We ran r2SCAN meta-GGA on FeMnNbSc (space group F-43m, cubic) and found that its N(E) within ~0.4 eV of EF is 1.034 states/eV per atom, its degree of spin polarisation around EF is -36.84 % and its maximum site-projected spin moment is 2.244 μB.
We ran HSE06 hybrid DFT on NiVLa2O6 (space group R-3, rhombohedral) ((0001) plane strained biaxially by -1%) (remark: not the ground state) and found that its maximum site-projected spin moment is 1.688 μB.
When SnCd2MgO4 (space group Imm2, orthorhombic) is calculated with vdW-DF (remark: doubtful: it relaxed to a cell whose proportions differ from the given one's by over 8%), the ΔEf is -1.38 eV/atom.
We ran rVV10 on HfZrVTe6 (space group Cm) (spins ferromagnetic) and found that its net magnetic moment μ is 0.18 μ_B/atom.